Computed values

rev-vdW-DF2 run on RuO* + * → Ru* + O* on Ru(101̄1), with * a surface site (remark: this method puts whole depositions too far uphill) finished: reaction energy (each species adsorbed separately) = -0.28 eV
optB88-vdW//rev-vdW-DF2 run on SiH₂F₂* → SiH₂F* + F* on Mo(111) (remark: not checked against measurements) finished: reaction energy (each species adsorbed separately) = -1.02 eV
RPBE//rev-vdW-DF2 run on CCF₂* → CCF* + F* on Ir(111) (remark: not checked against measurements) finished: reaction energy (each species adsorbed separately) = 0.74 eV
HSE06-D3(BJ)//r²SCAN+rVV10 run on a-SiO₂ (4.1 OH/nm²), reaction [C2H3O2]* + HfCp(NMe2)3 → NMe2* + [C2H3O2]Hf(C5H5)(NMe2)2 (HfCp(NMe2)3 = (cyclopentadienyl)tris(dimethylamido)hafnium) at a full inhibitor layer of acetic acid (bound by AcOH + OH* → C2H3O2* + H2O; 3.4 per nm²), less one molecule per cell,, 1.45 nm² cell (remark: not checked against measurements; one patch of a glass that a learned potential made; the slab has a lower form) finished: reaction energy (from the separated reactants to the adsorbed products) = -0.94 eV
RPBE//rev-vdW-DF2 run on reaction Si(CH3)(N(C(CH3)(NCH(CH3)2))(CH(CH3)2))* → iPr-amd* + SiCH3* on Cu(111), iPr-amd: N,N'-diisopropylacetamidinate (remark: not checked against measurements) finished: reaction energy (each species adsorbed separately) = 0.17 eV
r²SCAN+rVV10 run on bare W(110) surface, reaction Mo(C6H6)2 → Mo(C6H6)* + C6H6*, 1.13 nm² cell (remark: not checked against measurements; a structure isn't fully relaxed) finished: reaction energy (from the separated reactants to the adsorbed products) = -5.50 eV
r²SCAN+rVV10//rev-vdW-DF2 run on the reaction SiH2Cl2* → SiH2Cl* + Cl* on Si-terminated C54-TiSi2(111) precovered with 3.7 N(CH3)2 per nm², 1.36 nm² cell (remark: not checked against measurements; an adsorbed state may be short-lived; it may split as it lands; the layer rearranges into a higher form than its reference, and a lower one may exist) finished: reaction energy (each species adsorbed separately) = 0.06 eV
rev-vdW-DF2 run on the reaction SiBr2Cl2* → SiBr2Cl* + Cl* on Si-terminated tetragonal MoSi2(112) (remark: not checked against measurements) finished: reaction energy (each species adsorbed separately) = -1.50 eV
rev-vdW-DF2//r²SCAN+rVV10 run on a-HfO₂ (6.7 OH/nm²), reaction O-[C3H9Si]* + Hf(NMe2)4 → O-Hf(NMe2)3* + [C3H9Si]NMe2 (Hf(NMe2)4 = tetrakis(dimethylamido)hafnium) at a full inhibitor layer of (diethylamino)trimethylsilane (bound by SiMe3(NEt2) + H* → SiC3H9* + C4H11N; 2.5 per nm²), 1.19 nm² cell (remark: not checked against measurements; one patch of a glass that a learned potential made; other bonds change too) finished: reaction energy (from the separated reactants to the adsorbed products) = -0.11 eV, reaction energy (from the separated reactants to the separated products) = -0.10 eV
r²SCAN+rVV10//rev-vdW-DF2 run on SiCl₂I(a) → SiCl₂(a) + I(a) on the Si-terminated (101̄2) face of NbSi₂ (remark: not checked against measurements) finished: reaction energy (each species adsorbed separately) = -0.54 eV
rev-vdW-DF2 run on AlBr₂Cl(a) → AlBrCl(a) + Br(a) on the Al-terminated (110) face of Al₃Ti (remark: this method puts whole depositions too far uphill) finished: reaction energy (each species adsorbed separately) = 0.10 eV
optB88-vdW//r²SCAN+rVV10 run on clean TiN(100) surface, reaction H2 → H* + H* (with one H going to the surface's N), 1.16 nm² cell (remark: not checked against measurements) finished: reaction energy (from the separated reactants to the adsorbed products) = 0.73 eV